{"formula": "a regular Al-O bond near the interface of orthorhombic HfO2(100) on amorphous Al2O3", "case": "1.1 Å into the amorphous Al2O3 from interface 1, total charge 0, reaction: Al-O + H2 → Al-H + H-O", "xc": "RPBE + transition-state theory with a kT/h prefactor", "remark": "one path at one site in one model; may include a change elsewhere in the stack; r2SCAN's zero-point terms may not suit the hybrids; not checked against measurements", "log10 of the zero-point-corrected forward rate per second (at 125 °C)": 5.8, "log10 of the zero-point-corrected forward rate per second (at 400 °C)": 8.9, "log10 of the zero-point-corrected reverse rate per second (at 125 °C)": 8.2, "log10 of the zero-point-corrected reverse rate per second (at 400 °C)": 10.4}
{"formula": "normal Hf–O bond near the HfO2/InAs interface on the In-terminated (001) face", "case": "3.2 Å into the amorphous HfO2 from interface 1, the upper cation-terminated (001) face of InAs against HfO2, total charge 0, reaction: among the atoms of Hf-O + H2, a step that breaks In-O, In-O, O-Hf, O-Hf, Hf-O and H-H and forms In-O, In-H, O-Hf, O-H, O-Hf, Hf-O and Hf-O", "xc": "RPBE + transition-state theory with a kT/h prefactor", "remark": "one path at one site in one model; a more direct path may be much lower; not checked against measurements", "log10 of the zero-point-corrected forward rate per second (at 125 °C)": 5.5, "log10 of the zero-point-corrected forward rate per second (at 400 °C)": 8.8, "log10 of the zero-point-corrected reverse rate per second (at 125 °C)": 8.6, "log10 of the zero-point-corrected reverse rate per second (at 400 °C)": 10.6}
{"formula": "regular silicon-silicon bond near the interface of SiO2 on Si0.75Ge0.25(001) biaxially strained to match silicon", "case": "1.5 Å into the Si0.75Ge0.25 from interface 1, total charge +1, reaction: Si-H-Si → Si-Si + H on a nearby anion", "xc": "r2SCAN + transition-state theory with a kT/h prefactor", "remark": "one path at one site in one model; not checked against measurements", "log10 of the zero-point-corrected forward rate per second (at 125 °C)": -9.6, "log10 of the zero-point-corrected forward rate per second (at 400 °C)": -0.2, "log10 of the zero-point-corrected reverse rate per second (at 125 °C)": -4.2, "log10 of the zero-point-corrected reverse rate per second (at 400 °C)": 3.0}
{"formula": "oxygen vacancy near the a-Hf0.5Zr0.5O2/a-SiO2 interface", "case": "1.3 Å into the amorphous Hf0.5Zr0.5O2 from interface 2, total charge +1, reaction: H in the O vacancy → the vacancy + H on a nearby anion", "xc": "HSE06 + transition-state theory with a kT/h prefactor", "remark": "one path at one site in one model; not checked against measurements", "log10 of the zero-point-corrected forward rate per second (at 125 °C)": -21.0, "log10 of the zero-point-corrected forward rate per second (at 400 °C)": -6.9, "log10 of the zero-point-corrected reverse rate per second (at 125 °C)": 8.7, "log10 of the zero-point-corrected reverse rate per second (at 400 °C)": 10.6}
{"formula": "regular Ga–O bond near the SiO2/GaN interface on the polar faces", "case": "0.0 Å into the GaN from interface 1, the Ga face, (0001), of GaN against SiO2, total charge 0, reaction: among the atoms of Ga-O + HF, a step that breaks Ga-O, Ga-F and O-H and forms Ga-F, Ga-O and O-H", "xc": "RPBE + transition-state theory with a kT/h prefactor", "remark": "one path at one site in one model; a more direct path may be much lower; may include a change elsewhere in the stack; not checked against measurements", "log10 of the zero-point-corrected forward rate per second (at 125 °C)": 9.6, "log10 of the zero-point-corrected forward rate per second (at 400 °C)": 11.2, "log10 of the zero-point-corrected reverse rate per second (at 125 °C)": 0.1, "log10 of the zero-point-corrected reverse rate per second (at 400 °C)": 5.6}
{"formula": "non-defective Al–Sn bond near the interface of amorphous Al2O3 on the SnO(001) surface", "case": "0.7 Å into the SnO from interface 1, total charge 0, reaction: Al-Sn + HCl → Al-Cl + H-Sn", "xc": "HSE06+D3(BJ) + transition-state theory with a kT/h prefactor", "remark": "one path at one site in one model; not checked against measurements", "log10 of the zero-point-corrected forward rate per second (at 125 °C)": -0.9, "log10 of the zero-point-corrected forward rate per second (at 400 °C)": 5.0, "log10 of the zero-point-corrected reverse rate per second (at 125 °C)": 3.6, "log10 of the zero-point-corrected reverse rate per second (at 400 °C)": 7.6}
{"formula": "threefold-coordinated Si with back bonds to one Ge, one O and one Si near the interface of HfO2/SiO2 on Si-strained Si0.5Ge0.5(001)", "case": "0.4 Å into the Si0.5Ge0.5 from interface 4, the lower (001) face of Si0.5Ge0.5 against SiO2, total charge 0, reaction: Si-H + H2O → Si-OH + H2", "xc": "RPBE + transition-state theory with a kT/h prefactor", "remark": "one path at one site in one model; not checked against measurements", "log10 of the zero-point-corrected forward rate per second (at 125 °C)": -13.4, "log10 of the zero-point-corrected forward rate per second (at 400 °C)": -2.4}
{"formula": "threefold-coordinated Si atom with one dangling bond and three N neighbours, near the interface between Si3N4 and the polar faces of Al0.25Ga0.75N", "case": "1.0 Å into the amorphous Si3N4 from interface 2, the N face, (000-1), of Al0.25Ga0.75N against Si3N4, total charge 0, reaction: Si-H + NH3 → Si-NH2 + H2", "xc": "RPBE + transition-state theory with a kT/h prefactor", "remark": "one path at one site in one model; not checked against measurements", "log10 of the zero-point-corrected forward rate per second (at 125 °C)": -7.7, "log10 of the zero-point-corrected forward rate per second (at 400 °C)": 0.9, "log10 of the zero-point-corrected reverse rate per second (at 125 °C)": -1.7, "log10 of the zero-point-corrected reverse rate per second (at 400 °C)": 4.5}
{"formula": "V_O near the HfSiO4/Si(001) interface", "case": "2.7 Å into the amorphous HfSiO4 from interface 1, the upper (001) face of Si against HfSiO4, total charge 0, reaction: the O vacancy + H2 → 2 H on its cations", "xc": "r2SCAN + transition-state theory with a kT/h prefactor", "remark": "one path at one site in one model; not checked against measurements", "log10 of the zero-point-corrected forward rate per second (at 125 °C)": 5.5, "log10 of the zero-point-corrected forward rate per second (at 400 °C)": 8.8}
{"formula": "a regular Hf-O bond near the interface of HfO2 on GaN(0001)", "case": "1.4 Å into the amorphous HfO2 from interface 1, the Ga face, (0001), of GaN against HfO2, total charge 0, reaction: among the atoms of Hf-O + H2, a step that breaks H-H and forms O-H, Hf-H and Hf-H", "xc": "r2SCAN+rVV10 + transition-state theory with a kT/h prefactor", "remark": "one path at one site in one model; a more direct path may be much lower; not checked against measurements", "log10 of the zero-point-corrected forward rate per second (at 125 °C)": 1.8, "log10 of the zero-point-corrected forward rate per second (at 400 °C)": 6.6, "log10 of the zero-point-corrected reverse rate per second (at 125 °C)": 1.8, "log10 of the zero-point-corrected reverse rate per second (at 400 °C)": 6.6}
{"formula": "O vacancy defect near the polar-face SiO2/4H-SiC interface, model no. 3", "case": "5.6 Å into the amorphous SiO2 from interface 1, the Si face, (0001), of 4H-SiC against SiO2, total charge 0, reaction: Si-Si + H2 → Si-H + H-Si", "xc": "r2SCAN + transition-state theory with a kT/h prefactor", "remark": "one path at one site in one model; may include a change elsewhere in the stack; not checked against measurements", "log10 of the zero-point-corrected forward rate per second (at 125 °C)": -12.5, "log10 of the zero-point-corrected forward rate per second (at 400 °C)": -1.9, "log10 of the zero-point-corrected reverse rate per second (at 125 °C)": -28.2, "log10 of the zero-point-corrected reverse rate per second (at 400 °C)": -11.1}
{"formula": "a regular O atom near the interface of HfO2 on Si(001)", "case": "0.3 Å into the amorphous HfO2 from interface 1, the upper (001) face of Si against HfO2, total charge +1, reaction: H in a bond of the channel → H on the interface's O", "xc": "HISS + transition-state theory with a kT/h prefactor", "remark": "one path at one site in one model; more than one step, with one saddle converged; not checked against measurements", "log10 of the zero-point-corrected forward rate per second (at 125 °C)": -12.3, "log10 of the zero-point-corrected forward rate per second (at 400 °C)": -1.8, "log10 of the zero-point-corrected reverse rate per second (at 125 °C)": -2.3, "log10 of the zero-point-corrected reverse rate per second (at 400 °C)": 4.1}
{"formula": "unbroken Si–N bond near the interface of nitrided SiO2 on (001) silicon", "case": "0.0 Å into the amorphous SiO2 from interface 2, total charge 0, reaction: Si-N + H2 → Si-H + H-N", "xc": "r2SCAN + transition-state theory with a kT/h prefactor", "remark": "one path at one site in one model; not checked against measurements", "log10 of the zero-point-corrected forward rate per second (at 125 °C)": -8.4, "log10 of the zero-point-corrected forward rate per second (at 400 °C)": 0.5, "log10 of the zero-point-corrected reverse rate per second (at 125 °C)": 0.5, "log10 of the zero-point-corrected reverse rate per second (at 400 °C)": 5.8}
{"formula": "Ge dangling bond backed by two Si and one Ge near the interface of SiO2 on relaxed Si0.5Ge0.5(001)", "case": "0.5 Å into the Si0.5Ge0.5 from interface 2, total charge 0, reaction: Ge-H + HF → Ge-F + H2", "xc": "RPBE + transition-state theory with a kT/h prefactor", "remark": "one path at one site in one model; not checked against measurements", "log10 of the zero-point-corrected forward rate per second (at 125 °C)": -1.1, "log10 of the zero-point-corrected forward rate per second (at 400 °C)": 4.8}
{"formula": "threefold-coordinated Ga atom with one dangling bond and three N neighbours, near the interface between SiO2 and the polar faces of Al0.25Ga0.75N", "case": "0.6 Å into the Al0.25Ga0.75N from interface 1, the metal face, (0001), of Al0.25Ga0.75N against SiO2, total charge 0, reaction: Ga-H → bare Ga + H on a nearby anion", "xc": "r2SCAN + transition-state theory with a kT/h prefactor", "remark": "one path at one site in one model; not checked against measurements", "log10 of the zero-point-corrected forward rate per second (at 125 °C)": -11.7, "log10 of the zero-point-corrected forward rate per second (at 400 °C)": -1.4}
{"formula": "dangling-bond center P2O≡In• near the interface between HfO2 and an In-terminated InP(001) substrate", "case": "0.9 Å into the InP from interface 2, the lower cation-terminated (001) face of InP against HfO2, total charge 0, reaction: In-H → bare In + H in a nearby bond", "xc": "r2SCAN + transition-state theory with a kT/h prefactor", "remark": "one path at one site in one model; the bonds that change differ from those named; not checked against measurements", "log10 of the zero-point-corrected forward rate per second (at 125 °C)": -8.8, "log10 of the zero-point-corrected forward rate per second (at 400 °C)": 0.3}